{"formula": "MgCl2", "sg": "Pmma", "case": "sheet, 1 layer", "xc": "TPSS", "electron effective mass [m0]": 0.40}
{"formula": "Se2S", "sg": "C2", "xc": "PBE+D3(BJ)", "electron effective mass [m0]": 0.19}
{"formula": "Ga3SeS2", "sg": "C2/m", "xc": "vdW-DF-cx", "electron effective mass [m0]": 0.16}
{"formula": "Ga₂In₃Al₃P₂As₆", "sg": "#6", "xc": "DFT-PBE", "electron effective mass [m0]": 0.05}
{"formula": "CuI", "sg": "#156", "xc": "DFT-r2SCAN", "electron effective mass [m0]": 0.24, "experiment": "CuI (F-43m): electron mass = 0.33 m_e (from emission band temperature shift, exciton-electron collision emission)"}
{"formula": "GaInSSe", "sg": "#160", "case": "2D sheet, 3 monolayers", "xc": "PBE+D3", "electron effective mass [m0]": 0.17}
{"formula": "ZnCd2WN4", "sg": "Pc", "xc": "DFT (LDA)", "electron effective mass [m0]": 0.79}
{"formula": "GaIn₃Hg₂Se₈", "sg": "#5", "xc": "DFT-r2SCAN", "electron effective mass [m0]": 0.13}
{"formula": "LuYS₃", "sg": "#155", "xc": "DFT-PBE", "electron effective mass [m0]": 0.93}
{"formula": "Na₃K₂Cl₅", "sg": "#139", "xc": "DFT-r2SCAN", "electron effective mass [m0]": 0.43}
{"formula": "Sn3SSe5", "sg": "Cm", "xc": "r2SCAN+D3(BJ)", "electron effective mass [m0]": 0.34}
{"formula": "LiSbSn2O6", "sg": "R3", "xc": "LDA+U", "electron effective mass [m0]": 1.64}